* AlBrI₂ adsorbate on Al-terminated γ-TiAl (110): rev-vdW-DF2 (remark: this method missed its lab check on binding energies; some starts fell apart, so it may be short-lived) free energy of adsorption with harmonic vibrational contributions at 200 °C and 10 Pa -0.88 eV, free energy of adsorption with harmonic vibrational contributions at 300 °C and 10 Pa -0.61 eV, free energy of adsorption with harmonic vibrational contributions at 400 °C and 10 Pa -0.34 eV
* CH₃CCH on Si-terminated TaSi₂(101̄2): optB88-vdW//rev-vdW-DF2 (remark: the same calculation in rev-vdW-DF2 missed its lab check on binding energies) free energy of adsorption with harmonic vibrational contributions at 200 °C and 10 Pa -1.10 eV, free energy of adsorption with harmonic vibrational contributions at 300 °C and 10 Pa -0.83 eV, free energy of adsorption with harmonic vibrational contributions at 400 °C and 10 Pa -0.56 eV
* BH₃ adsorbed on the Ni (111) facet: rev-vdW-DF2 (remark: this method missed its lab check on binding energies) free energy of adsorption with harmonic vibrational contributions at 200 °C and 10 Pa -1.10 eV, free energy of adsorption with harmonic vibrational contributions at 300 °C and 10 Pa -0.86 eV, free energy of adsorption with harmonic vibrational contributions at 400 °C and 10 Pa -0.61 eV
* TaBr₄ on Al-terminated Al₃Ta(110): optB88-vdW//rev-vdW-DF2 (remark: the same calculation in rev-vdW-DF2 missed its lab check on binding energies) free energy of adsorption with harmonic vibrational contributions at 200 °C and 10 Pa -1.89 eV, free energy of adsorption with harmonic vibrational contributions at 300 °C and 10 Pa -1.59 eV, free energy of adsorption with harmonic vibrational contributions at 400 °C and 10 Pa -1.30 eV
* BF3 adsorbed on Mo(321): r2SCAN+rVV10//rev-vdW-DF2 (remark: the same calculation in rev-vdW-DF2 missed its lab check on binding energies) free energy of adsorption with harmonic vibrational contributions at 200 °C and 10 Pa 0.12 eV, free energy of adsorption with harmonic vibrational contributions at 300 °C and 10 Pa 0.36 eV, free energy of adsorption with harmonic vibrational contributions at 400 °C and 10 Pa 0.59 eV
* Cu(hfac)2 adsorbed on Al-terminated θ-CuAl2(001), hfac: hexafluoroacetylacetonate: optB88-vdW//rev-vdW-DF2 (remark: the same calculation in rev-vdW-DF2 missed its lab check on binding energies) free energy of adsorption with harmonic vibrational contributions at 200 °C and 10 Pa -5.07 eV, free energy of adsorption with harmonic vibrational contributions at 300 °C and 10 Pa -4.74 eV, free energy of adsorption with harmonic vibrational contributions at 400 °C and 10 Pa -4.42 eV
* C₂H₄/β-Mo₂N(001) (mixed Mo/N termination): rev-vdW-DF2 (remark: this method missed its lab check on binding energies) free energy of adsorption with harmonic vibrational contributions at 200 °C and 10 Pa -0.38 eV, free energy of adsorption with harmonic vibrational contributions at 300 °C and 10 Pa -0.13 eV, free energy of adsorption with harmonic vibrational contributions at 400 °C and 10 Pa 0.12 eV
* AlH2F adsorbed on Al/Ir-terminated IrAl(110): rev-vdW-DF2 (remark: this method missed its lab check on binding energies; a bond is so stretched that an adsorbate may be little more than its pieces) free energy of adsorption with harmonic vibrational contributions at 200 °C and 10 Pa -2.28 eV, free energy of adsorption with harmonic vibrational contributions at 300 °C and 10 Pa -2.04 eV, free energy of adsorption with harmonic vibrational contributions at 400 °C and 10 Pa -1.79 eV
* CH3CH2CH3 adsorbed on Ir(211): r2SCAN+rVV10//rev-vdW-DF2 (remark: the same calculation in rev-vdW-DF2 missed its lab check on binding energies) free energy of adsorption with harmonic vibrational contributions at 200 °C and 10 Pa 0.36 eV, free energy of adsorption with harmonic vibrational contributions at 300 °C and 10 Pa 0.59 eV, free energy of adsorption with harmonic vibrational contributions at 400 °C and 10 Pa 0.81 eV
* SiH2F2 adsorbed on Ni/Si-terminated NiSi(010) (axes b < a < c): optB88-vdW//rev-vdW-DF2 (remark: the same calculation in rev-vdW-DF2 missed its lab check on binding energies) free energy of adsorption with harmonic vibrational contributions at 200 °C and 10 Pa 0.51 eV, free energy of adsorption with harmonic vibrational contributions at 300 °C and 10 Pa 0.77 eV, free energy of adsorption with harmonic vibrational contributions at 400 °C and 10 Pa 1.02 eV
* adsorbed AlCl₃ on Al/Rh-terminated RhAl(110): RPBE//rev-vdW-DF2 (remark: the same calculation in rev-vdW-DF2 missed its lab check on binding energies) free energy of adsorption with harmonic vibrational contributions at 200 °C and 10 Pa 0.30 eV, free energy of adsorption with harmonic vibrational contributions at 300 °C and 10 Pa 0.55 eV, free energy of adsorption with harmonic vibrational contributions at 400 °C and 10 Pa 0.80 eV
* Co(EtCp)2 adsorbed on Co(0001): r2SCAN+rVV10//rev-vdW-DF2 (remark: the same calculation in rev-vdW-DF2 missed its lab check on binding energies) free energy of adsorption with harmonic vibrational contributions at 200 °C and 10 Pa -0.33 eV, free energy of adsorption with harmonic vibrational contributions at 300 °C and 10 Pa -0.02 eV, free energy of adsorption with harmonic vibrational contributions at 400 °C and 10 Pa 0.29 eV